First-principles data

CaMgBiCl (space group R-3m, No. 166) was studied in rVV10, where its elastic modulus C13 equals 24.78 GPa, its elastic modulus C33 equals 64.04 GPa, its elastic modulus C44 equals 24.00 GPa and its Poisson's ratio (Hill) equals 0.278.
Within r²SCAN, Rb2NaP (space group P63/mmc) (-0.75% biaxial strain in the (0001) plane) is found to have a strain energy per atom of 0.438 meV atom⁻¹ and an avg. in-plane stress (+ = tension) of -0.278 GPa.
Within HSE12s, SrCa3Ge4 (space group Cm, No. 8) (-1% uniaxial strain along [100]) is found to have a N(E) within ~0.2 eV of EF of 0.340 states/eV per atom, a strain energy per atom of 0.578 meV atom⁻¹ and a tension-positive uniaxial stress of -0.752 GPa.
Li2GaBO4 (space group I-4, No. 82) was studied in HSE, where its calculated Eg equals 6.60 eV.
TiSnO4 (space group I41md, No. 109) was studied in MS-B86bl, where its formation energy per atom equals -2.22 eV per atom.
Cd4PbS5 (space group R3m, No. 160) (on the lattice of Cd4HgS5) was studied in WC, where its calculated Eg equals 1.27 eV.
SrCaY2Au4Zn4 (space group C2/m, No. 12) (-1.2% biaxial strain in the (001) plane) was studied in HSE (remark: doubtful: the average over energy may be far from the value at the Fermi level itself, and can even change the other way), where its N(E) within ~0.4 eV of EF equals 0.518 states/eV per atom.
orthorhombic CrB (+2.4% shear strain between [100] and [010]) was studied in rev-vdW-DF2, where its N(E) within ~0.2 eV of EF equals 0.684 states/eV per atom, its Fermi-surface average of vF equals 3.308 10⁵ m/s, its strain energy per atom equals 3.226 meV atom⁻¹ and its shear stress equals 5.213 GPa.
Mg3Hg2ZnS6 (space group P3m1) was studied in r²SCAN (remark: doubtful), where its direction-averaged lattice contribution to the thermal conductivity at 300 K equals 2.412 W/m-K, its lattice thermal conductivity κ⊥ (normal to c) at 300 K equals 3.376 W/m-K, its c-axis lattice thermal conductivity at 300 K equals 0.485 W/m-K and its κl,avg (300 K, no isotope scattering) equals 2.477 W/m-K.
GaAlAs2 (space group P3m1, No. 156) (+1% biaxial strain in the (0001) plane) was studied in GGA-PBEsol, where its minimum optical phonon frequency ω_min at the Γ point (imaginary modes negative) equals 61.69 cm-1, its direction-averaged lattice contribution to the thermal conductivity at 300 K equals 33.33 W/m-K, its lattice thermal conductivity κ⊥ (normal to c) at 300 K equals 35.26 W/m-K and its κl,avg (300 K, no isotope scattering) equals 33.78 W/m-K. In experiments on unstrained Al0.5Ga0.5As (alloy, F-43m), the thermal conductivity is 11 W/(m K) (alloy).
Within HSE, Ac2Lu2Te3S3 (space group Cm) is found to have a crystal density of 7.214 g/cm³, a mean nearest-neighbour (NN) spacing of 2.861 Å, an a of 13.43 Å, a lattice parameter b of 4.182 Å, a cell parameter along the c axis of 10.52 Å and a β (conventional cell) of 91.81 deg.
Within PET-OMat-S (machine-learned potential), Al2STe2 (space group Imm2, No. 44) is found to have a formation energy per atom of -0.63 eV per atom.
Within MACE-MPA-0 (machine-learned potential), BaAuGe3 (space group I4mm, No. 107) is found to have a formation energy per atom of -0.45 eV per atom.
Within PET-MAD-S 1.6 (machine-learned potential), TaAu5 (space group P-62m) is found to have a G_VRH of 43.27 GPa, an E_VRH of 118.8 GPa, an elastic modulus C11 of 227.2 GPa, an elastic modulus C12 of 132.3 GPa, an elastic modulus C13 of 117.4 GPa and an elastic modulus C33 of 217.0 GPa.
Within GGA-PBEsol, Y5B (space group R-3m, No. 166) is found to have a K0 of 43 GPa.
Cd2Hg2ZnSe5 (space group R3m, No. 160) was studied in Stillinger-Weber (force field), where its V/N equals 26.8 Å^3/atom.